DFT results

compound, space group, case, functional, remark, change in the rigid work of separation per P atom (from the pure crystal's) [eV], peak traction (in rigid separation) [GPa], relative change in the peak traction (from the pure crystal's) [%]
hexagonal tantalum(III) nitride, "P6̄m2, #187", "(101̄0) cleavage with P replacing N atoms at the fracture plane, WC prototype, P coverage 2.95 nm⁻², i.e. 1 P per 4 primitive in-plane cells, charge-neutral supercell, cut through an interplanar gap of 1.70 Å, one face N-terminated and the other Ta-terminated", DFT (r2SCAN), not checked against measurements; r2SCAN probably overstates the clean faces' magnetism; the guest affects this cut only indirectly, -1.00, 59.6, -5.3